Within HSE06, H on the O site (next to 1 Fe and 1 Hf) in HfFe2PbO6 (Amm2, no. 38) (with 16.7% hydrogen) (remark: not the ground state) is found to have a calculated occupied-unoccupied gap of 2.409 eV, a total spin moment m_s of the cell of 9 Bohr magnetons and a largest single-site spin moment (m_max) of 3.957 Bohr magnetons.